Simulation summary

At the SOGGA level, orthorhombic Cd4Sn4Se7Te (Pmm2) (remark: doubtful: it includes the strain energy of another functional's geometry) shows a formation enthalpy of -0.3 eV atom⁻¹. At the DFT-PBEsol level, tetragonal Lu2InGa (P4/mmm) shows a formation enthalpy of -0.5 eV atom⁻¹.